First-principles data

crystal & system & functional & remark & Mn–O bond length of the newly formed bond in the product [Å] \\
\hline
a-SiO$_2$ (4.1 OH/nm²) & reaction O-H* + Mn(iPr-amd)2 → O-Mn(iPr-amd)* + HiPr-amd (Mn(iPr-amd)2 = bis(N,N'-diisopropylacetamidinato)manganese), 1.45 nm² supercell & r2SCAN+rVV10 & one patch of a glass that a learned potential made; the slab has a lower form & 1.87 \\